Computed values

Nb3TeS (P21/m) by DFT-HSE06 -> theoretical band gap 0.00 eV
Pb2Cu7(AsO4)6 (P-1) by DFT-HSE06 -> theoretical band gap 3.35 eV
Co3Rh2Se8 (C2/m) by DFT-HSE06 -> theoretical band gap 0.00 eV
Nd3BiO4Cl4 (Pmm2) by DFT-HSE06 (remark: 4f levels left out) -> theoretical band gap 4.93 eV